DFT results

2H-TaS2 (space group P63/mmc), +2.4% uniaxial strain along [1-100]
functional: r²SCAN+D3(BJ)
strain averaged over the two transverse directions: -0.481 %

cubic Lu₆In₂N (space group Fm3̄m, #225)
functional: PET-OMat-S (machine-learned potential)
ΔEf: -0.65 eV per atom

tetragonal V₂Rh₂In (space group I4/mmm, #139), keeping the Ta₂Rh₂In lattice
functional: HSE
calculated E_gap: 0.00 eV

triclinic Al₄B₂N₂As₃P (space group P1, #1), under 10 GPa
functional: PET-OMAD-S (machine-learned potential)
cell volume per atom: 13.8 A^3/atom

tetragonal Ba₂CdGa₇ (space group P4̄m2, #115)
functional: PET-OMat-S (machine-learned potential)
lowest zone-center optical phonon frequency (negative if imaginary): 43.67 cm-1

monoclinic Hf₃Ti₂S₅Se₅ (space group Cm, #8), -3% equibiaxial strain in (010), other strain components zero
functional: HISS
calculated E_gap: 0.74 eV

tetragonal YNi₄Si₆ (space group I4̄2m, #121)
functional: GGA-PBEsol
average DOS within approximately ±0.4 eV of the Fermi level: 0.407 states/eV per atom

tetragonal RuRh₂Ga₃ (space group P4/mmm, #123)
functional: r²SCAN
average DOS within approximately ±0.2 eV of the Fermi level: 0.273 states/eV per atom

Sr3HfTiO7 (space group I4mm)
functional: GGA-PBEsol
hole effective mass mh* harmonically averaged over directions: 1.385 m_0

SnZrSe3Te (space group Pm)
functional: HSE
remark: doubtful: it includes the strain energy of another functional's geometry
ΔEf: -0.82 eV per atom

tetragonal YAg₂Ga₂ (space group I4/mmm, #139)
functional: HSE12s
average DOS within approximately ±0.2 eV of the Fermi level: 0.416 states/eV per atom

ScBi4Se7 (space group P-3m1)
functional: HSE
remark: doubtful: it includes the strain energy of another functional's geometry
ΔEf: -0.60 eV per atom

VGe (space group P213)
functional: PET-OMat-S (machine-learned potential)
longitudinal wave velocity of the polycrystalline aggregate: 5.734 km/s
shear sound speed (polycrystalline): 2.971 km/s
θD^el: 405.4 K

hexagonal Ni₂Te (space group P6₃/mmc, #194)
functional: MS0
average DOS within approximately ±0.2 eV of the Fermi level: 0.671 states/eV per atom

enstatite (magnesium metasilicate), applied [010]–[001] shear of +3%
functional: GGA-PBEsol
average nearest-neighbor distance: 1.698 Å
minimum distance from Si to its nearest neighbors: 1.594 Å
maximum first-shell Si–neighbour separation r_max: 1.691 Å

trigonal Cd₂Hg₂STe₃ (space group P3m1, #156), (0001) in-plane biaxial strain of -0.5%
functional: rMS-RPBEl
cell volume per atom: 33.3 A^3/atom

tetragonal WPd₈ (space group I4/mmm, #139), keeping the WRu₈ lattice
functional: HSE
calculated E_gap: 0.00 eV

WCoNi2Ge2 (space group P4mm), on the lattice of WPdNi2Ge2
functional: optPBE-vdW
average DOS within approximately ±0.2 eV of the Fermi level: 1.151 states/eV per atom
spin polarization ratio near the Fermi energy: -33.07 %
largest on-site spin moment: 1.053 μB

tetragonal Rh₂ZnNiBi₈ (space group I4/mmm, #139)
functional: HSE03
average DOS within approximately ±0.4 eV of the Fermi level: 0.313 states/eV per atom

tetragonal MgLi₂GeSe₄ (space group I4̄2m, #121)
functional: N12
cell volume per atom: 23.7 A^3/atom

trigonal BeZn₂Se₂Te (space group P3m1, #156)
functional: SevenNet-l3i5 (machine-learned potential)
ΔEf: -0.61 eV per atom

NbMo5 (space group Cmmm)
functional: GGA-PBEsol
incompressibility: 263 GPa

rhombohedral Na₂Hg₂CaBi₂ (space group R3̄m, #166)
functional: LDA (VWN)
average DOS within approximately ±0.2 eV of the Fermi level: 0.361 states/eV per atom

WMoS4 (space group Cm)
functional: r²SCAN+D3(BJ)
lattice constant a: 12.46 Å
cell length b: 3.172 Å
lattice parameter c: 5.495 Å
calculated density: 6.309 g/cm^3
average nearest-neighbor distance: 2.400 Å
interaxial angle β in the conventional cell: 98.46 °

tetragonal SiGe (space group I4̄m2, #119)
functional: AM05
remark: doubtful: it includes the strain energy of another functional's geometry
ΔEf: 0.23 eV per atom

orthorhombic NbWNi₂Rh₂ (space group Imm2, #44)
functional: RPA@r²SCAN
ΔEf: -0.05 eV per atom

triclinic C₁₀H₆Cl₂AgI₄N₂ (space group P1̄, #2)
functional: vdW-DF-C09
average DOS within approximately ±0.4 eV of the Fermi level: 0.118 states/eV per atom

Y4Ir7Ge6 (space group Im-3m)
functional: PET-OMAD-S (machine-learned potential)
remark: without LO-TO splitting
top zone-centre optical mode: 250 cm-1

Fe2Co2Ni (space group R3m), -1.2% biaxial strain in the (0001) plane
functional: EAM (force field)
energy difference ΔE with respect to the unstrained lattice: 3.382 meV per atom
mean biaxial stress (tension positive): -4.231 GPa

rhombohedral Pt₃Ni₄ (space group R3, #146)
functional: GGA-PBEsol
incompressibility: 247 GPa

tetragonal Pt₄Cu₃Al (space group I4/mmm, #139)
functional: EAM (force field)
remark: doubtful: it relaxed to a cell whose proportions differ from the given one's by over 8%
cell volume per atom: 13.4 A^3/atom

half-Heusler TiPtGe (space group F4̄3m, #216), applied [001]–[110] shear of +1.2%
functional: r²SCAN
hole effective mass mh* harmonically averaged over directions: 0.630 m_0
energy difference ΔE with respect to the unstrained lattice: 0.699 meV per atom
shearing stress (τ): 1.064 GPa